Simulation summary

Li₂Mg₂Hf₃N₆ (lithium magnesium hafnium nitride) (space group P3m1, No. 156) was studied in DFT (r2SCAN), where its density equals 7.56 g/cm³, its energy above competing phases equals 103 meV/atom and its cohesive energy equals 5.66 eV/atom.
ZnGaSnSb3 (space group Imm2) was studied in r2SCAN+rVV10, where its density equals 5.66 g/cm³, its energy above competing phases equals 32 meV/atom and its cohesive energy equals 2.85 eV/atom.